Q: What does r²SCAN+rVV10 give for the etch step (*Ge)SiF3 + HF(g) → *GeH + SiF4(g) (HF breaking the last Si-Ge back bond) on H/Ge(111) at a coverage of one H on every top-layer Ge atom (1.25 nm² cell) (remark: its k-points omit Γ, so the gap may be too wide)?
A: The calculated pre-reaction bandgap of the thin slab with surface states is 1.49 eV, the calculated HOMO–LUMO gap of the thin slab at the transition state, including surface states is 1.49 eV and the calculated electronic gap of the thin product slab (surface states included, no gas-phase products present) is 1.49 eV.

Task: estimate the HSE06-D3(BJ)//r²SCAN+rVV10 result for the etch step *OH + *OH → *O + H2O(g) (H2O forming from OH and a neighbouring OH; once the site has reacted with 2 HF) on pristine amorphous Al2O3 (at a site with one O that starts bonded to H at 0.97, Al at 1.86 and Al at 1.87 Å, whose 0.97 Å bond breaks, 1.11 nm² cell) (remark: one patch of a glass that a learned potential made).
Answer: calculated HOMO–LUMO gap of the thin slab at the transition state, including surface states 5.48 eV, calculated electronic gap of the thin product slab (surface states included, no gas-phase products present) 5.36 eV, vacuum-referenced energy of the slab's highest occupied state after reaction and desorption of any volatile product -8.30 eV and E_LUMO of the reacted slab (E_vac = 0, any gas product removed) -2.94 eV

Q: What does HSE06-D3(BJ)//r²SCAN+rVV10 give for the reaction AlCH3(g) + H* → AlH(CH3)* (insertion in a surface bond) at a surface Si atom on H-covered 4H-SiC(11-20) (1.07 nm² cell) (remark: its k-points omit Γ, so the gap may be too wide)?
A: The calculated pre-reaction bandgap of the thin slab with surface states included is 4.53 eV, the highest occupied level of the slab relative to the vacuum level before the reaction is -5.99 eV, the slab LUMO energy relative to vacuum before the reaction step is -1.46 eV, the calculated HOMO–LUMO gap of the thin slab at the TS (including surface states) is 2.69 eV and the calculated post-reaction bandgap of the thin slab with surface states included and the products still adsorbed is 3.89 eV.

Q: What does HSE06-D3(BJ)//r²SCAN+rVV10 give for the etch step (*N)(*O)2Si(NH2) + HF(g) → (*O)2SiF(NH2) + *NH (HF breaking the Si-N back bond, with a neighbouring group of the surface as the proton's relay) on a-Si2N2O slab carrying 1.7 NH2, 3.4 OH and 3.4 NH per nm² of surface (at the Si that starts bonded to O at 1.63, O at 1.64, N at 1.71 and N at 1.72 Å, whose 1.72 Å bond breaks, 1.18 nm² cell) (remark: its edge-sharing tetrahedra may be unusually reactive; one patch of a glass that a learned potential made; one site of one small amorphous model; the surface is metastable, as it has a lower form)?
A: The calculated bandgap of the thin slab with surface states in the adsorbed-product configuration is 5.09 eV.

Task: estimate the HSE06-D3(BJ)//r²SCAN+rVV10 result for the etch step *YF2 + *O + HF(g) + H2O(g) → *YF2-F + *O-H + H2O(g) (HF splitting its H-F bond over YF2 and O, with H2O as the proton's relay) on fluorinated cubic bixbyite Y2O3(111) with F density 9.3 nm⁻² (at a site with one Y that starts bonded to O at 2.20, O at 2.22, O at 2.28, O at 2.33, F at 2.29 and F at 2.38 Å, 1.94 nm² cell) (remark: one edge is a state of the slab's back; the surface has many forms, and lower ones may exist).
Answer: calculated pre-reaction bandgap of the thin slab with surface states 4.44 eV, highest occupied level of the slab relative to the vacuum level before reaction -6.30 eV, lowest unoccupied level of the slab relative to the vacuum level before reaction -1.87 eV, calculated electronic gap of the thin product slab (surface states included, no gas-phase products present) 4.43 eV, vacuum-referenced energy of the slab's highest occupied state after reaction and desorption of any volatile product -6.63 eV and E_LUMO of the reacted slab (E_vac = 0, any gas product removed) -2.21 eV

Task: estimate the HSE06-D3(BJ)//r²SCAN+rVV10 result for the etch step *OH + *OH → *O + H2O(g) (H2O forming from OH and a neighbouring OH; once the site has reacted with 2 HBr) on bare (111)-oriented bixbyite In2O3 surface (1.78 nm² cell) (remark: the initial surface may have a lower form).
Answer: calculated pre-reaction bandgap of the thin slab with surface states 2.40 eV, highest occupied level of the slab relative to the vacuum level before reaction -7.18 eV and lowest unoccupied level of the slab relative to the vacuum level before reaction -4.78 eV

Task: estimate the HSE06-D3(BJ)//r²SCAN+rVV10 result for the reaction N-H* + N-Ta(NMe2)4* → (N)2Ta(NMe2)3* + HNMe2 (later ligand exchange; following N-H* + Ta(NMe2)5 → N-Ta(NMe2)4* + HNMe2; the grafted Ta is bonded to one NH of the surface) on β-phase Si3N4(0001) at coverages of 6.0 NH2 nm⁻² and 6.0 NH nm⁻² (1.50 nm² cell).
Answer: calculated pre-reaction bandgap of the thin slab with surface states included 4.13 eV, highest occupied level of the slab relative to the vacuum level before the reaction -4.94 eV, slab LUMO energy relative to vacuum before the reaction step -0.81 eV and calculated HOMO–LUMO gap of the thin slab at the TS (including surface states) 3.92 eV

Q: What does HSE06-D3(BJ)//r²SCAN+rVV10 give for the reaction Zn-O-H* + LaCp3 → Zn-O-La(C5H5)2* + CpH (next cycle's ligand exchange; following O-H* + ZnMe2 → O-ZnMe* + CH4 and then O-ZnMe* + H2O → O-Zn(OH)* + CH4; the grafted Zn is bonded to one O and one OH of the surface) on SiO2(101) (α-cristobalite, 4.9 single silanols/nm²) (1.63 nm² cell) (remark: other bonds change too)?
A: The calculated HOMO–LUMO gap of the thin slab at the TS (including surface states) is 4.50 eV, the calculated final-state band gap E_g of the thin slab (with surface states, without any gas-phase product) is 4.74 eV, the vacuum-referenced highest occupied level of the reacted slab once any volatile product has desorbed is -6.14 eV and the post-reaction slab LUMO (vs. vacuum, any volatile product removed) is -1.39 eV.

Q: What does r²SCAN+rVV10 give for a neutral Bi atom on Si's site in (001)-oriented silicon strained −3.0% in plane, with its 2×1 surface capped by hydrogen (2.22 nm² cell) (remark: its k-points omit Γ, so the gap may be too wide; the dopant has lost some of that site's bonds)?
A: The calculated slab energy gap with bismuth in the top atomic layer is 0.97 eV.

Task: estimate the HSE06-D3(BJ)//r²SCAN+rVV10 result for the reaction InMe3 → InMe2* + Me* (dissociative adsorption) on clean monoclinic ZrO2(-111) (1.33 nm² cell) (remark: the saddle may be that of another motion).
Answer: calculated HOMO–LUMO gap of the thin slab at the TS (including surface states) 4.13 eV

Q: What does HSE06-D3(BJ)//r²SCAN+rVV10 give for the etch step F2(g) → F (on a further Ge and a further Si) + F (on the site's neighbour Si), with the surface's Ge-Si parted (the first reaction of F2 near the Ge-Si back bond of (*Ge)(*Si)(*SiF)GeF) on (2×1)-reconstructed Si0.5Ge0.5(100) surface with each dimer atom terminated by one fluorine atom (at a site with one Ge that starts bonded to F at 1.75, Si at 2.40, Si at 2.47 and Ge at 2.44 Å, 1.22 nm² cell) (remark: its k-points omit Γ, so the gap may be too wide; one random arrangement of the alloy; the saddle may be that of another motion)?
A: The calculated HOMO–LUMO gap of the thin slab at the transition state, including surface states is 1.82 eV.

Q: What does r²SCAN+rVV10 give for the reaction H2O(g) → OH* + H* (dissociative adsorption) at facing atoms of two dimer rows (bare Si and bare Si) on bare Si(001)-2×1 (2.36 nm² cell) (remark: its k-points omit Γ, so the gap may be too wide)?
A: The calculated pre-reaction bandgap of the thin slab with surface states included is 0.58 eV and the calculated HOMO–LUMO gap of the thin slab at the TS (including surface states) is 0.33 eV.

Task: estimate the HSE06-D3(BJ)//r²SCAN+rVV10 result for the reaction AsH3(g) → AsH2* + H* (dissociative adsorption; AsH2 goes to the Al rest atom and H to the Al adatom) at an adatom and the nearest rest atom (bare Al and bare Al) on clean AlN(0001)-(2×2) surface with Al adatoms (1.00 nm² cell) (remark: its k-points omit Γ, so the gap may be too wide).
Answer: calculated pre-reaction bandgap of the thin slab with surface states included 1.88 eV, highest occupied level of the slab relative to the vacuum level before the reaction -4.66 eV, slab LUMO energy relative to vacuum before the reaction step -2.78 eV and calculated HOMO–LUMO gap of the thin slab at the TS (including surface states) 1.71 eV

Q: What does HSE06-D3(BJ)//r²SCAN+rVV10 give for the reaction N-H* + WF6 → N-WF5* + HF (first ligand exchange) on NH2/H-terminated GaN(10-10) (one NH2 per surface Ga, one H per surface N) (0.99 nm² cell) (remark: other bonds change too)?
A: The calculated HOMO–LUMO gap of the thin slab at the TS (including surface states) is 3.61 eV, the calculated final-state band gap E_g of the thin slab (with surface states, without any gas-phase product) is 3.60 eV, the vacuum-referenced highest occupied level of the reacted slab once any volatile product has desorbed is -7.77 eV and the post-reaction slab LUMO (vs. vacuum, any volatile product removed) is -4.17 eV.

Q: What does r²SCAN+rVV10 give for the etch step HCl(g) → Cl (on 1 Cu) + H (on 1 O), with the surface's Cu-Cu formed, and Cu-Cu parted (HCl splitting its H-Cl bond, starting over Cu and O) on adsorbate-free Cu2O(111) (1.24 nm² cell) (remark: the surface is metastable, as it has a lower form)?
A: The calculated pre-reaction bandgap of the thin slab with surface states is 0.88 eV and the calculated bandgap of the thin slab with surface states in the adsorbed-product configuration is 0.84 eV.